First-principles data

We ran HSE06 with spin–orbit coupling on the Ga$_{0.3125}$In$_{0.6875}$As/In$_{0.4375}$Al$_{0.5625}$As$_{0.5625}$P$_{0.4375}$ interface, pseudomorphic on In$_{0.25}$Ga$_{0.75}$As(001) and found that its CBM of the second layer relative to the first layer is 0.836 eV, its VBM of the first layer relative to the second layer is 0.642 eV, its calculated E$_{g}$(first layer) is 0.505 eV and its calculated E$_{g}$(second layer) is 1.98 eV.